Within vdW-DF-cx, a (111) film of Ti3Ga (about 9 Å thick) is found to have an E_vac − EF of 4.0 eV.
Within r2SCAN meta-GGA, orthorhombic Mg5In (1 0 0) (Amm2, #38) (8.1 Å thick) is found to have an E_vac − EF of 3.5 eV.